Calculated properties

| crystal | system | method | remark | Bader charge of Re [e] | atoms-in-molecules (AIM) volume of Re [Å³] | m_Re [μ_B] | distance from Re to its nearest neighbor [Å] |
|---|---|---|---|---|---|---|---|
| Re at an Ni site in a-Ni₆₀Nb₄₀ | averaged over sites | r2SCAN | a learned potential made the glass | -0.85 | 18.8 | 0 | 2.45 |